{"compound": "InGaZnO4 (amorphous)", "system": "In atom (neighbours O at 2.04, 2.18, 2.18 and 2.22 Å; nearest metal Zn at 2.83 Å; 2.55 Å from the defect) at an O vacancy holding one H (charge 0; as H on metal; the missing O was bonded to 1 In and 3 Zn; nearest metals Zn at 1.7 Å, Zn at 1.9 Å, Zn at 2.6 Å, In at 2.7 Å and Ga at 3.2 Å)", "method": "LAK on r2SCAN geometries", "remark": "not checked against measurements; a learned potential made the glass; the isotropic part lacks core polarization; this form is never the stable one in HSE06", "isotropic hyperfine constant A_iso of ¹¹⁵In [MHz]": 1227, "weakest principal hyperfine coupling to the indium-115 nucleus [MHz]": 1160, "principal ¹¹⁵In hyperfine coupling constant of intermediate magnitude [MHz]": 1164, "principal value of A(¹¹⁵In) with the largest magnitude [MHz]": 1357}